Computed values

In4Ga2SbP5 (C2) | r2SCAN meta-GGA | volume 25.2 Å³ per atom
La2Pd4AuSb3 (C222), Li incorporated on the Pd sublattice (site 2 of 3), 1 out of 12 | DFT (PBEsol) | lattice constant a 6.307 Å | lattice constant b 6.423 Å | lattice constant c 10.69 Å | mean distance from the doped site to its 4 nearest neighbours 2.677 Å | change in volume per atom -0.194 %
Ti2Au2C (R-3m), (10-11) surface, 5.2 Å film | HSE06 hybrid DFT | density of states within about 0.2 eV of the Fermi level 0.303 states/eV per atom
SrPtAu11 (P-1) | r2SCAN meta-GGA | density of states within about 0.4 eV of the Fermi level 0.271 states/eV per atom
NaPdTl2F6 (I4/mmm), Ge incorporated on the Tl sublattice, 1 out of 6 | r2SCAN meta-GGA | substitution energy -0.59 eV
Pb2CdO2I2 (C2/m) | r2SCAN+rVV10 | mean spacing of the layers 7.056 Å
tetragonal WO3 (P4/ncc), Ni incorporated on the W sublattice, 12.5% Ni substitution | r2SCAN meta-GGA | lattice constant a 5.427 Å | lattice constant c 7.432 Å | change in volume per atom 1.078 %
Pb3SnS4 (R-3m), neutral Sn on the Pb site (site 1 of 2), 32-atom supercell, elemental reference states | r2SCAN+rVV10 (remark: doubtful: it includes the strain energy of another functional's geometry) | formation energy 0.51 eV